Relaxed structures from a DFT study of Rh on In's site in InAl3As4 (P-43m)

They can include metastable forms and reference structures, such as a clean host or a free molecule. Learned potentials proposed many of the starting structures, and made any amorphous part.

A periodic cell (Al18As24In5Rh), relaxed in r2SCAN:
48
Lattice="-5.7807 -5.7807 5.7807 -5.7807 5.7807 5.7807 -5.7807 0 -11.5614" pbc="T T T"
As -7.298 1.521 -7.274
Al -8.697 -2.951 -5.835
In -5.785 -0.005 -5.773
Al -8.648 2.972 -5.798
As -10.187 -4.472 -4.493
As -13.034 -1.51 -4.306
As -7.334 -1.536 -4.311
As -10.047 1.566 -4.31
Al -11.575 -2.982 -2.981
Al -14.364 0.039 -2.961
Al -11.552 3.012 -2.969
Al -5.805 -2.895 -2.915
Al -8.682 0.013 -2.921
Al -2.877 -0.021 -2.824
As -10.047 -1.567 -1.579
As -13.014 1.561 -1.582
As -7.313 -4.287 -1.545
As -4.333 -1.499 -1.5
As -15.766 -1.293 -1.491
As -7.285 1.49 -1.495
As -10.04 4.301 -1.512
In -11.533 -0.002 -0.081
Al -8.669 -2.902 -0.001
Al -8.668 2.895 -0.002
In -5.8 -0.002 0.069
As -10.031 -4.288 1.537
As -13.002 -1.495 1.492
As -1.565 -1.276 1.479
As -10.054 1.491 1.49
As -7.298 4.308 1.505
As -7.288 -1.562 1.572
As -4.327 1.558 1.578
Al -14.464 -0.026 2.819
Al -11.537 -2.895 2.908
Al -8.658 0.014 2.915
Al -5.77 -2.984 2.976
Al -2.974 0.04 2.957
Al -5.791 3.009 2.959
As -10.007 -1.535 4.302
As -4.307 -1.513 4.299
As -7.294 1.567 4.306
As -7.161 -4.47 4.495
Al -8.648 -2.947 5.83
In -11.551 -0.001 5.761
In -5.779 0.034 5.776
Al -8.687 2.974 5.798
Rh -5.774 5.562 5.77
As -10.042 1.521 7.273

A periodic cell (Al18As24In5Rh, atomic moments summing to 1.4 μB), relaxed in r2SCAN:
48
Lattice="-5.7807 -5.7807 5.7807 -5.7807 5.7807 5.7807 -5.7807 0 -11.5614" pbc="T T T"
As -7.33 1.541 -7.262
Al -8.701 -2.956 -5.801
In -5.819 -0.004 -5.786
Al -8.702 2.975 -5.769
As -10.12 -4.44 -4.338
As -13.054 -1.524 -4.286
As -7.323 -1.54 -4.294
As -10.061 1.534 -4.29
Al -11.572 -2.955 -2.924
Al -8.679 0 -2.912
Al -2.906 -0.017 -2.911
Al -5.77 2.881 -2.887
Al -11.544 2.97 -2.933
As -13.038 1.537 -1.555
As -7.274 -4.283 -1.5
As -10.05 -1.541 -1.547
As -4.303 -1.492 -1.519
As -7.287 1.488 -1.505
As -10.049 4.288 -1.489
Al -8.669 -2.9 -0.003
In -11.547 -0.002 -0.046
In -5.788 -0.003 0.035
Al -8.669 2.88 -0.003
As -1.449 -1.321 1.443
As -10.066 -4.284 1.493
As -13.035 -1.488 1.51
As -7.286 -1.539 1.539
As -10.052 1.489 1.501
As -4.303 1.536 1.549
As -7.287 4.292 1.48
Al -5.77 -2.957 2.919
Al -14.432 -0.016 2.903
Al -8.659 0 2.906
Al -2.917 0.024 2.917
Al -11.572 2.881 2.88
Al -5.797 2.97 2.925
As -7.226 -4.443 4.339
As -10.015 -1.543 4.284
As -4.284 -1.53 4.279
As -7.279 1.534 4.285
Rh -5.781 -5.774 5.78
Al -8.638 -2.955 5.797
In -11.517 -0.003 5.773
In -5.777 0.005 5.776
Al -8.637 2.973 5.764
As -10.01 1.54 7.26
Al -8.643 0.022 8.641
As -10.115 -1.324 10.114

A periodic cell (Al18As24In5Rh, charge +2), relaxed in r2SCAN:
48
Lattice="-5.7807 -5.7807 5.7807 -5.7807 5.7807 5.7807 -5.7807 0 -11.5614" pbc="T T T"
As -7.32 1.532 -7.253
Al -8.679 -2.895 -5.858
In -5.802 -0.015 -5.76
Al -8.696 2.913 -5.713
As -10.185 -4.395 -4.403
As -7.328 -1.55 -4.293
As -10.054 1.477 -4.276
Al -11.636 -2.902 -2.899
Al -2.901 -0.063 -2.889
Al -8.67 -0.033 -2.891
Al -11.496 2.91 -2.92
Al -5.782 2.856 -2.881
As -13.053 1.536 -1.555
As -7.315 -4.3 -1.545
As -10.053 -1.567 -1.546
As -4.326 -1.51 -1.518
As -7.295 1.477 -1.502
As -10.064 4.284 -1.494
In -11.551 -0.019 -0.058
Al -8.68 -2.936 -0.01
In -5.806 -0.015 0.034
Rh -0.019 0.003 0
Al -8.682 2.866 -0.011
As -1.416 -1.391 1.388
As -10.044 -4.298 1.525
As -7.303 -1.565 1.522
As -13.034 -1.505 1.498
As -10.066 1.477 1.484
As -4.314 1.539 1.544
As -7.298 4.288 1.47
Al -5.73 -2.903 2.88
Al -14.458 -0.063 2.87
Al -8.69 -0.036 2.87
Al -2.893 0.065 2.889
Al -11.583 2.857 2.859
Al -5.871 2.917 2.904
As -4.266 -1.492 4.241
As -10.029 -1.559 4.268
As -7.31 1.478 4.259
As -7.181 -4.393 4.389
In -11.551 -0.02 5.733
Al -8.667 2.91 5.699
Al -8.68 -2.896 5.845
In -5.79 0.007 5.769
As -10.048 1.53 7.238
As -7.316 -1.483 7.305
Al -8.691 0.067 8.657
As -10.181 -1.379 10.172

A periodic cell (Al18As24In5Rh, charge -2), relaxed in r2SCAN with forces of up to 0.12 eV/Å left:
48
Lattice="-5.7807 -5.7807 5.7807 -5.7807 5.7807 5.7807 -5.7807 0 -11.5614" pbc="T T T"
As -7.177 -1.217 -10.161
As -7.371 1.55 -7.284
Al -8.723 -3.024 -5.766
In -5.85 0.014 -5.83
Al -8.739 3.04 -5.825
As -10.055 -4.49 -4.27
As -7.32 -1.532 -4.308
As -10.069 1.567 -4.307
Al -2.93 0.006 -2.968
Al -11.595 3.024 -2.969
Al -11.537 -3.014 -2.947
Al -5.789 -2.881 -2.891
Al -14.407 -0.041 -2.915
Al -8.687 0.019 -2.937
As -10.054 -1.521 -1.554
As -13.032 1.535 -1.569
As -7.234 -4.27 -1.458
As -4.287 -1.481 -1.531
As -7.279 1.498 -1.525
As -10.046 4.281 -1.488
Al -8.661 -2.864 -0.008
In -11.55 0.014 -0.046
In -5.771 0.016 0.025
Al -8.662 2.88 -0.008
As -10.093 -4.27 1.439
As -13.037 -1.478 1.512
As -7.266 -1.518 1.536
As -10.046 1.497 1.508
As -7.278 4.287 1.468
As -4.293 1.534 1.553
Al -5.788 -3.017 2.931
Al -11.537 -2.881 2.873
Al -14.396 0.005 2.95
Al -8.637 0.019 2.919
Al -2.913 -0.042 2.895
Al -5.734 3.023 2.951
As -7.272 -4.494 4.257
As -4.295 -1.578 4.296
As -10.002 -1.537 4.287
As -7.259 1.568 4.292
Al -8.602 -3.023 5.749
Rh -5.769 -5.586 5.77
In -11.473 0.012 5.804
In -5.77 -0.009 5.768
Al -8.589 3.038 5.811
As -7.245 -1.57 7.245
As -9.958 1.547 7.268
As -10.146 -1.219 10.138

A periodic cell (Al18As24In5Rh, charge -2, atomic moments summing to 1.4 μB), relaxed in r2SCAN:
48
Lattice="-5.7807 -5.7807 5.7807 -5.7807 5.7807 5.7807 -5.7807 0 -11.5614" pbc="T T T"
As -7.292 1.516 -7.29
Al -8.733 -2.953 -5.76
In -5.787 0.005 -5.793
Al -8.693 2.95 -5.833
As -10.194 -4.423 -4.426
As -7.309 -1.509 -4.293
As -10.065 1.547 -4.295
Al -11.535 -2.959 -2.965
Al -5.789 -2.874 -2.893
Al -8.685 0.023 -2.912
Al -11.606 2.959 -2.933
Al -2.837 0.047 -2.833
As -7.295 -4.274 -1.516
As -10.059 -1.517 -1.537
As -4.272 -1.498 -1.511
As -15.838 -1.39 -1.492
As -13.066 1.525 -1.527
As -7.28 1.504 -1.499
As -10.049 4.288 -1.518
Al -8.67 -2.873 -0.001
In -11.574 -0.001 -0.035
In -5.763 -0.002 0.024
Al -8.67 2.909 -0.001
As -10.047 -4.274 1.512
As -13.066 -1.493 1.503
As -7.279 -1.513 1.531
As -1.494 -1.38 1.479
As -10.061 1.504 1.495
As -4.274 1.523 1.521
As -7.29 4.292 1.512
Al -14.504 0.046 2.828
Al -11.554 -2.873 2.887
Al -8.656 0.023 2.908
Al -2.899 -0.019 2.898
Al -5.736 2.957 2.925
Al -5.806 -2.958 2.959
As -10.03 -1.513 4.285
As -4.285 -1.516 4.284
As -7.277 1.549 4.291
As -7.148 -4.421 4.421
Al -8.606 -2.952 5.756
In -11.55 0.005 5.782
In -5.778 -0.003 5.775
Al -8.646 2.952 5.831
Rh -5.775 5.608 5.77
As -7.27 -1.512 7.27
As -10.049 1.516 7.286
Al -8.658 -0.017 8.657

A periodic cell (Al18As24In5Rh, charge -4), relaxed in r2SCAN:
48
Lattice="-5.7807 -5.7807 5.7807 -5.7807 5.7807 5.7807 -5.7807 0 -11.5614" pbc="T T T"
As -10.026 -1.508 -7.314
As -7.291 1.51 -7.323
Al -8.735 2.936 -5.878
In -5.775 0.031 -5.817
Al -8.757 -2.947 -5.727
As -10.189 -4.375 -4.386
As -12.896 4.399 -4.414
As -7.279 -1.484 -4.291
As -10.066 1.526 -4.291
Al -11.52 -2.934 -2.962
Al -5.772 -2.846 -2.875
Al -8.677 0.029 -2.911
Al -11.65 2.922 -2.94
Al -2.793 0.08 -2.84
As -7.288 -4.252 -1.503
As -10.065 -1.475 -1.509
As -4.216 -1.497 -1.513
As -13.109 1.501 -1.495
As -7.269 1.526 -1.515
As -10.059 4.272 -1.533
Al -8.66 -2.834 -0.002
Rh -17.316 0.02 -0.018
In -11.595 0.014 -0.005
In -5.729 0.012 -0.02
Al -8.665 2.924 -0.009
As -10.041 -4.253 1.492
As -13.106 -1.492 1.491
As -7.252 -1.47 1.498
As -10.061 1.526 1.499
As -4.221 1.498 1.477
As -7.266 4.273 1.51
Al -2.797 -0.077 2.798
Al -14.53 0.08 2.82
Al -5.807 -2.941 2.95
Al -11.559 -2.846 2.858
Al -8.651 0.03 2.894
Al -5.682 2.914 2.917
As -10.049 -1.486 4.27
As -7.265 1.526 4.277
As -7.135 -4.381 4.377
As -4.414 4.379 4.381
Al -8.572 -2.945 5.71
In -11.546 0.032 5.797
In -5.77 -0.042 5.768
Al -8.588 2.942 5.865
As -7.297 -1.502 7.293
As -10.033 1.514 7.305
Al -8.747 -0.071 8.745

A periodic cell (Al18As24In5Rh, charge -3, atomic moments summing to 0.7 μB), relaxed in r2SCAN:
48
Lattice="-5.7807 -5.7807 5.7807 -5.7807 5.7807 5.7807 -5.7807 0 -11.5614" pbc="T T T"
As -7.162 -1.325 -10.165
As -10.056 -1.546 -7.284
As -7.333 1.524 -7.305
Al -8.733 2.982 -5.851
In -5.815 0.021 -5.823
Al -8.736 -2.984 -5.745
As -10.119 -4.418 -4.327
As -7.298 -1.507 -4.296
As -10.07 1.545 -4.297
Al -11.528 -2.974 -2.952
Al -5.78 -2.864 -2.882
Al -14.468 -0.068 -2.866
Al -8.682 0.025 -2.923
Al -2.863 0.053 -2.901
Al -11.626 2.967 -2.947
As -7.259 -4.262 -1.479
As -10.059 -1.496 -1.529
As -4.252 -1.486 -1.522
As -13.073 1.511 -1.531
As -7.277 1.513 -1.516
As -10.054 4.279 -1.512
Al -8.662 -2.85 -0.004
In -11.574 0.013 -0.024
In -5.751 0.016 0.004
Al -8.666 2.907 -0.006
As -10.072 -4.261 1.465
As -13.074 -1.483 1.506
As -7.262 -1.491 1.515
As -10.054 1.511 1.504
As -4.255 1.512 1.517
As -7.275 4.282 1.495
Al -5.799 -2.976 2.939
Al -11.551 -2.864 2.867
Al -2.861 -0.069 2.852
Al -8.646 0.024 2.909
Al -14.466 0.053 2.885
Al -5.707 2.965 2.933
As -7.21 -4.419 4.311
As -10.029 -1.511 4.278
As -7.265 1.547 4.286
Al -8.591 -2.983 5.73
Rh -5.774 -5.696 5.771
In -11.513 0.019 5.802
In -5.774 -0.025 5.77
Al -8.6 2.983 5.841
As -7.27 -1.539 7.268
As -9.999 1.522 7.291
As -10.167 -1.325 10.151

A periodic cell (Al18As24In5Rh, charge -1, atomic moments summing to 0.7 μB), relaxed in r2SCAN:
48
Lattice="-5.7807 -5.7807 5.7807 -5.7807 5.7807 5.7807 -5.7807 0 -11.5614" pbc="T T T"
Al -8.743 0.023 -8.592
As -10.087 -1.537 -7.251
As -7.319 1.545 -7.263
Al -8.73 -2.991 -5.78
In -11.553 0.029 -5.786
In -5.813 0.006 -5.781
Al -8.68 3.017 -5.805
As -10.175 -4.502 -4.408
As -13.016 -1.534 -4.314
As -7.336 -1.533 -4.301
As -10.062 1.586 -4.303
Al -11.54 -2.992 -2.962
Al -14.362 0.021 -2.973
Al -5.792 -2.879 -2.901
Al -8.685 0.031 -2.925
Al -2.874 0.02 -2.874
Al -11.572 3.018 -2.932
As -10.045 -1.536 -1.564
As -13.03 1.547 -1.559
As -7.274 -4.269 -1.504
As -4.302 -1.475 -1.519
As -15.796 -1.283 -1.528
As -7.28 1.501 -1.5
As -10.038 4.308 -1.491
In -11.542 0.004 -0.056
Al -8.664 -2.878 0.001
In -5.783 0.002 0.05
Al -8.664 2.9 0
As -10.056 -4.272 1.504
As -13.027 -1.469 1.517
As -1.526 -1.272 1.518
As -10.049 1.499 1.501
As -7.286 4.312 1.485
As -7.277 -1.536 1.562
As -4.3 1.545 1.556
Al -11.538 -2.879 2.897
Al -14.456 0.024 2.873
Al -8.643 0.028 2.923
Al -5.757 3.017 2.926
Al -5.784 -2.994 2.962
As -9.991 -1.538 4.297
As -7.267 1.586 4.299
As -7.158 -4.505 4.407
Al -8.597 -2.99 5.781
In -11.51 0.007 5.773
Al -8.643 3.018 5.804
Rh -5.771 5.557 5.772
As -10.006 1.545 7.262

A periodic cell (Al18As24In5Rh, charge -1, atomic moments summing to 2.1 μB), relaxed in r2SCAN:
48
Lattice="-5.7807 -5.7807 5.7807 -5.7807 5.7807 5.7807 -5.7807 0 -11.5614" pbc="T T T"
Al -8.638 -0.012 -8.699
As -7.295 1.519 -7.287
Al -8.705 -2.918 -5.777
In -5.786 0.003 -5.791
Al -8.704 2.921 -5.8
As -10.143 -4.355 -4.364
As -7.294 -1.511 -4.285
As -10.057 1.507 -4.279
Al -11.555 -2.92 -2.928
Al -5.782 -2.886 -2.893
Al -8.671 0.002 -2.897
Al -2.854 0.021 -2.86
Al -11.578 2.921 -2.926
As -7.291 -4.28 -1.514
As -10.056 -1.516 -1.52
As -4.268 -1.505 -1.509
As -13.073 1.52 -1.523
As -7.279 1.5 -1.499
As -10.054 4.279 -1.515
Al -8.669 -2.89 -0.003
In -11.573 -0.001 -0.025
In -5.762 0 0.015
Al -8.67 2.9 -0.003
As -1.422 -1.418 1.421
As -10.049 -4.279 1.508
As -13.069 -1.501 1.5
As -7.28 -1.512 1.511
As -10.06 1.501 1.494
As -4.268 1.521 1.519
As -7.283 4.282 1.506
Al -11.56 -2.886 2.885
Al -5.786 -2.92 2.921
Al -14.484 0.021 2.853
Al -8.668 0.001 2.89
Al -5.764 2.922 2.921
As -10.042 -1.516 4.275
As -4.264 -1.504 4.262
As -7.284 1.508 4.275
As -7.199 -4.354 4.359
Rh -5.781 -5.779 5.779
Al -8.633 -2.918 5.773
In -11.55 0.002 5.779
In -5.779 -0.009 5.776
Al -8.636 2.92 5.797
As -7.294 -1.499 7.294
As -10.047 1.518 7.282
Al -8.703 -0.011 8.695
As -10.139 -1.417 10.138

A periodic cell (Al18As24In5Rh, charge +1, atomic moments summing to 0.7 μB), relaxed in r2SCAN:
48
Lattice="-5.7807 -5.7807 5.7807 -5.7807 5.7807 5.7807 -5.7807 0 -11.5614" pbc="T T T"
As -7.298 1.526 -7.264
Al -8.674 -2.91 -5.847
In -5.782 -0.006 -5.765
Al -8.66 2.939 -5.754
As -10.162 -4.414 -4.44
As -13.059 -1.491 -4.276
As -7.32 -1.534 -4.3
As -10.045 1.526 -4.291
Al -11.596 -2.936 -2.936
Al -8.67 -0.005 -2.904
Al -2.888 -0.04 -2.855
Al -5.764 2.876 -2.873
Al -11.519 2.964 -2.944
As -10.044 -1.56 -1.559
As -13.029 1.55 -1.567
As -7.308 -4.288 -1.541
As -4.325 -1.503 -1.506
As -7.284 1.488 -1.495
As -10.045 4.294 -1.504
As -15.851 -1.341 -1.43
In -11.534 -0.003 -0.065
Al -8.669 -2.914 -0.003
Al -8.668 2.885 -0.003
In -5.798 -0.004 0.053
As -1.488 -1.337 1.43
As -10.032 -4.288 1.534
As -7.292 -1.556 1.55
As -13.011 -1.496 1.496
As -10.052 1.489 1.491
As -7.293 4.3 1.495
As -4.315 1.55 1.564
Al -14.451 -0.042 2.849
Al -5.747 -2.937 2.929
Al -8.668 -0.005 2.898
Al -2.921 0.052 2.918
Al -11.578 2.875 2.864
Al -5.822 2.966 2.938
As -10.018 -1.537 4.289
As -4.28 -1.497 4.269
As -7.295 1.527 4.286
As -7.188 -4.41 4.44
Al -8.668 -2.907 5.844
In -11.551 -0.006 5.753
In -5.778 0.023 5.775
Al -8.677 2.939 5.751
Rh -5.781 5.713 5.776
As -10.043 1.525 7.262
Al -8.638 0.05 8.638

A periodic cell (Al36As48In11Rh, atomic moments summing to 1.4 μB), relaxed in r2SCAN:
96
Lattice="5.7807 11.5614 5.7807 5.7807 5.7807 -11.5614 -5.7807 11.5614 -5.7807" pbc="T T T"
As 1.424 18.679 -15.899
Al 2.888 11.568 -14.451
Al 0.007 14.531 -14.482
Al 2.898 17.326 -14.44
As 4.271 13.078 -13.067
As 4.267 18.864 -13.072
As 1.511 15.847 -13.042
In 0.005 11.595 -11.576
In 5.777 11.561 -11.562
In 0.001 17.364 -11.555
In 5.78 17.358 -11.559
Al 2.894 20.246 -11.559
In 5.779 23.171 -11.56
Al 2.895 14.455 -11.549
As 4.28 10.043 -10.063
As 7.285 13.073 -10.054
As -1.496 15.842 -10.058
As 4.277 15.85 -10.053
As 4.28 21.646 -10.063
As 1.518 13.072 -10.042
As 1.514 18.866 -10.047
As 7.289 18.867 -10.049
Al 2.876 5.822 -8.662
Al 5.772 8.617 -8.702
Al -0.014 8.695 -8.666
Al 2.895 11.543 -8.669
Al -2.887 11.594 -8.681
Al 8.67 11.566 -8.669
Al 0.013 14.467 -8.663
Al 5.778 14.458 -8.671
Al 2.891 17.351 -8.663
Al 5.782 20.254 -8.673
Al 2.894 23.146 -8.676
As 4.26 7.306 -7.27
As 7.281 10.037 -7.311
As 1.501 10.061 -7.274
As -1.498 13.084 -7.297
As 4.266 13.078 -7.295
As 1.502 15.861 -7.266
As 7.268 15.859 -7.291
As 4.262 18.879 -7.294
As 1.5 21.643 -7.287
As 7.303 21.611 -7.275
As 4.278 24.678 -7.32
As 10.122 18.705 -7.208
Al 2.892 2.913 -5.789
In -0.014 5.811 -5.772
Al -2.921 8.746 -5.775
Al 2.894 8.689 -5.761
In 0.003 11.583 -5.776
In 5.802 11.586 -5.798
Al -2.933 14.39 -5.783
Al 2.891 14.464 -5.774
Al 8.711 14.542 -5.786
In -0.022 17.362 -5.758
In 5.772 17.373 -5.785
Al 8.697 20.188 -5.78
Al 2.878 20.253 -5.778
As 1.516 7.291 -4.258
As -1.486 10.067 -4.268
As 4.294 10.083 -4.275
As 1.511 13.085 -4.263
As 7.321 13.118 -4.289
As -1.537 15.813 -4.278
As 4.272 15.863 -4.278
As 10.13 16.027 -4.329
As 7.268 18.873 -4.265
As 4.271 21.641 -4.286
As 1.49 18.892 -4.243
Al 2.889 5.762 -2.882
Al 0.007 8.675 -2.883
Al 5.783 8.683 -2.886
Al 2.895 11.571 -2.886
Al -0.001 14.465 -2.883
Al 5.781 14.473 -2.899
Al 2.883 17.365 -2.884
Al -0.005 20.317 -2.854
As 1.495 4.259 -1.497
As 4.263 7.297 -1.511
As 1.505 10.069 -1.501
As 4.265 13.098 -1.515
As 1.496 15.865 -1.497
As 7.276 15.858 -1.507
As -1.514 18.889 -1.513
As 4.242 18.892 -1.499
As 1.448 21.791 -1.434
Rh 0 0.002 -0.003
Al 2.886 8.677 0.001
In 5.773 11.59 -0.005
Al 2.886 14.472 0.006
As 4.269 10.076 1.49
As 7.294 13.088 1.493
As 4.285 15.827 1.527
As 1.511 18.885 1.512
Al 2.886 11.562 2.888
Al 5.779 14.402 2.923

A periodic cell (Al36As48In11Rh, charge +2), relaxed in r2SCAN:
96
Lattice="5.7807 11.5614 5.7807 5.7807 5.7807 -11.5614 -5.7807 11.5614 -5.7807" pbc="T T T"
As 1.374 18.738 -15.964
Al 0.048 14.471 -14.463
Al 2.874 17.303 -14.462
Al 2.904 11.55 -14.432
As 4.265 13.089 -13.072
As 4.247 18.853 -13.09
As 4.26 24.614 -13.075
As 1.496 15.848 -13.05
In 0.001 11.586 -11.551
In 5.777 11.598 -11.56
Al 2.894 14.461 -11.552
In 5.782 17.355 -11.555
Al 2.883 20.223 -11.561
In 5.778 23.123 -11.56
Al 2.904 8.665 -11.49
In -0.003 17.359 -11.544
Rh 5.784 28.878 -11.548
As 4.276 10.088 -10.053
As -1.508 15.844 -10.052
As 4.272 15.855 -10.054
As 4.284 21.609 -10.062
As 1.507 13.084 -10.046
As 7.291 13.084 -10.045
As 1.508 18.855 -10.042
As 7.317 18.857 -10.017
As 7.293 24.611 -10.043
Al 2.886 5.848 -8.679
Al 5.719 8.664 -8.684
Al 8.651 11.544 -8.684
Al -2.904 11.63 -8.669
Al 2.879 11.574 -8.659
Al 0.006 14.477 -8.665
Al 5.769 14.46 -8.679
Al 2.886 17.348 -8.657
Al 5.783 20.229 -8.656
Al 2.901 23.119 -8.684
Al -0.024 8.699 -8.648
Al 8.687 17.297 -8.65
As 4.262 7.297 -7.271
As 7.278 10.021 -7.315
As 1.504 10.063 -7.283
As -1.497 13.079 -7.292
As 4.266 13.087 -7.289
As 1.5 15.856 -7.261
As 7.263 15.851 -7.281
As 4.255 18.872 -7.277
As 1.504 21.638 -7.288
As 7.312 21.587 -7.261
As 4.275 24.653 -7.319
As 10.198 18.721 -7.139
Al 2.907 2.919 -5.798
In 0.004 5.805 -5.773
Al 2.89 8.696 -5.768
In 0.012 11.578 -5.778
In 5.788 11.576 -5.806
Al -2.909 14.446 -5.836
Al 2.887 14.464 -5.767
Al 8.674 14.47 -5.834
In -0.029 17.357 -5.767
In 5.758 17.363 -5.779
Al 2.865 20.248 -5.773
Al -2.909 8.692 -5.726
As 10.149 15.957 -4.379
As 1.509 7.303 -4.267
As -1.494 10.069 -4.279
As 4.295 10.075 -4.277
As 1.514 13.074 -4.266
As 7.318 13.092 -4.284
As -1.539 15.803 -4.278
As 4.268 15.859 -4.27
As 7.254 18.869 -4.261
As 4.238 21.637 -4.257
As 1.49 18.874 -4.234
Al 0.066 2.885 -2.872
Al 2.897 5.793 -2.895
Al 0.003 8.681 -2.881
Al 5.787 8.682 -2.889
Al 2.898 11.566 -2.889
Al -0.005 14.443 -2.892
Al 5.78 14.466 -2.908
Al 2.871 17.339 -2.872
Al -0.061 20.252 -2.878
As 1.504 4.307 -1.499
As 4.267 7.306 -1.508
As 1.502 10.073 -1.504
As 4.277 13.09 -1.519
As 1.495 15.827 -1.49
As 7.297 15.854 -1.535
As 4.236 18.873 -1.496
As 1.392 21.742 -1.403
Al 2.877 8.679 -0.005
In 5.776 11.582 -0.017
Al 2.898 14.447 0.01
As 4.275 10.07 1.488
As 7.293 13.088 1.48
As 4.293 15.805 1.537

A periodic cell (Al36As48In11Rh, charge -2, atomic moments summing to 1.4 μB), relaxed in r2SCAN:
96
Lattice="5.7807 11.5614 5.7807 5.7807 5.7807 -11.5614 -5.7807 11.5614 -5.7807" pbc="T T T"
As 1.352 18.696 -15.982
Al 2.911 23.13 -14.429
As 1.5 15.841 -13.084
As 4.276 24.677 -13.063
Al 2.884 14.461 -11.575
In -0.003 17.355 -11.588
Al 2.892 20.241 -11.574
As 4.278 10.04 -10.06
As 1.513 13.067 -10.061
As -1.497 15.842 -10.067
As 4.282 15.838 -10.064
As 1.51 18.853 -10.057
As 4.283 21.623 -10.065
As 7.292 13.062 -10.048
As 7.309 18.84 -10.029
Al 5.814 8.598 -8.737
Al 2.896 11.542 -8.681
Al 0 14.447 -8.672
Al 5.794 14.46 -8.663
Al 2.894 17.337 -8.673
Al 0 20.23 -8.667
Al 5.797 20.243 -8.673
Al 2.89 23.12 -8.666
Al 8.651 23.13 -8.689
Al 5.723 26.086 -8.726
Al 8.739 17.375 -8.597
As 4.256 7.299 -7.298
As 7.276 10.042 -7.309
As 1.494 10.06 -7.279
As -1.516 13.08 -7.301
As 4.272 13.067 -7.295
As 1.503 15.839 -7.283
As 7.296 15.839 -7.28
As 4.277 18.853 -7.3
As 1.5 21.617 -7.276
As 7.315 21.606 -7.286
As 4.271 24.645 -7.303
As 10.191 18.7 -7.128
Al 2.888 8.666 -5.779
In -0.022 11.574 -5.783
In 5.799 11.565 -5.786
Al 2.894 14.449 -5.778
In -0.006 17.343 -5.762
In 5.8 17.353 -5.779
Al 2.9 20.227 -5.776
Al 8.731 20.164 -5.814
In 5.795 23.127 -5.817
Al -2.959 14.374 -5.741
Al 8.716 14.521 -5.724
As 1.502 7.283 -4.264
As -1.516 10.06 -4.28
As 4.279 10.06 -4.279
As 1.504 13.073 -4.268
As 7.297 13.076 -4.27
As -1.531 15.822 -4.283
As 4.285 15.835 -4.278
As 10.072 15.983 -4.305
As 1.51 18.851 -4.266
As 7.297 18.853 -4.265
As 4.306 21.62 -4.305
Al -2.957 11.597 -2.96
Al 2.881 5.759 -2.882
Al -0.01 8.68 -2.894
Al 2.887 11.556 -2.885
Al 5.783 14.445 -2.876
Al -0.013 14.461 -2.886
Al 2.894 17.337 -2.888
Al 8.659 17.315 -2.883
Al 5.781 20.224 -2.901
Al 2.903 23.094 -2.898
Al 0.056 20.295 -2.845
As 1.502 4.256 -1.5
As -1.513 7.286 -1.514
As 4.266 7.287 -1.505
As 1.5 10.057 -1.495
As -1.531 13.066 -1.53
As 4.26 13.07 -1.5
As 1.497 15.841 -1.494
As 7.262 15.832 -1.474
As 4.268 18.85 -1.507
As 1.516 21.718 -1.5
In -0.001 5.768 -0.001
Al 2.899 8.679 0.019
In 0 11.59 0.001
In 5.781 11.572 0.024
Al 8.658 14.44 0.007
Al 2.886 14.459 0.022
In 5.752 17.334 0.021
In -0.002 17.383 -0.001
Al 2.856 20.288 -0.049
Rh 0.018 22.945 -0.023
As 4.282 10.06 1.522
As 7.294 13.069 1.525
As 4.276 15.817 1.543
As 1.5 18.891 1.501
Al 5.743 14.372 2.968

A periodic cell (Al36As48In11Rh, charge -1, atomic moments summing to 2 μB), relaxed in r2SCAN:
96
Lattice="5.7807 11.5614 5.7807 5.7807 5.7807 -11.5614 -5.7807 11.5614 -5.7807" pbc="T T T"
As 1.505 15.834 -13.078
As 4.26 24.643 -13.08
Al 2.884 14.456 -11.566
In -0.005 17.347 -11.585
Al 2.889 20.231 -11.568
As 4.276 10.049 -10.056
As 1.509 13.069 -10.052
As -1.5 15.841 -10.065
As 4.281 15.837 -10.061
As 1.505 18.844 -10.057
As 4.283 21.619 -10.065
Al 5.797 8.628 -8.715
Al 2.891 11.55 -8.675
Al -0.005 14.45 -8.669
Al 5.789 14.457 -8.666
Al 2.892 17.337 -8.67
Al 0.004 20.234 -8.671
Al 5.791 20.234 -8.669
Al 2.896 23.122 -8.672
Al 5.762 26.052 -8.713
As 4.262 7.298 -7.304
As 7.273 10.04 -7.299
As 1.496 10.059 -7.28
As -1.525 13.079 -7.298
As 4.267 13.074 -7.293
As 1.499 15.841 -7.279
As 7.296 15.837 -7.286
As 4.271 18.854 -7.287
As 1.501 21.625 -7.278
As 7.297 21.604 -7.268
As 4.276 24.646 -7.304
Al 2.89 8.669 -5.783
In -0.024 11.566 -5.785
In 5.795 11.571 -5.786
Al -2.936 14.409 -5.762
Al 2.89 14.454 -5.775
Al 8.712 14.493 -5.761
In -0.007 17.352 -5.765
In 5.802 17.354 -5.78
Al 2.889 20.236 -5.77
Al 8.714 20.191 -5.795
In 5.773 23.127 -5.786
As -4.37 12.975 -4.369
As 10.144 15.929 -4.364
As 1.508 7.288 -4.27
As -1.517 10.054 -4.275
As 4.281 10.061 -4.281
As 1.502 13.063 -4.274
As 7.304 13.081 -4.277
As -1.519 15.822 -4.288
As 4.283 15.846 -4.28
As 1.502 18.862 -4.255
As 7.299 18.86 -4.263
As 4.266 21.629 -4.265
Al 2.886 5.769 -2.888
Al -0.006 8.675 -2.895
Al -2.936 11.577 -2.935
Al 2.891 11.557 -2.888
Al -0.008 14.451 -2.89
Al 5.79 14.455 -2.89
Al -2.889 17.33 -2.888
Al 2.889 17.342 -2.884
Al 8.708 17.322 -2.93
Al 5.775 20.232 -2.892
Al 2.85 23.103 -2.853
Al 0.018 20.274 -2.848
As 1.505 4.268 -1.505
As -1.513 7.289 -1.511
As 4.267 7.293 -1.513
As 1.5 10.056 -1.5
As -1.528 13.064 -1.527
As 4.273 13.073 -1.508
As 1.497 15.837 -1.497
As 7.296 15.848 -1.513
As 4.255 18.866 -1.503
As 1.415 21.71 -1.416
In -0.003 5.773 -0.002
Al 2.894 8.676 0.01
In -0.002 11.584 -0.001
In 5.781 11.573 0.022
Al 2.891 14.453 0.012
Al 8.668 14.451 -0.003
In 5.774 17.347 -0.007
In -0.001 17.372 0
Al 2.847 20.272 -0.017
Rh 0 23.117 0.002
As 1.508 7.283 1.509
As 4.275 10.057 1.515
As 1.523 13.06 1.525
As 7.297 13.079 1.519
As 4.292 15.824 1.517
As 1.517 18.858 1.518
Al 2.937 11.579 2.937
Al 5.765 14.411 2.934
Al 2.888 17.329 2.889
As 4.372 12.976 4.372
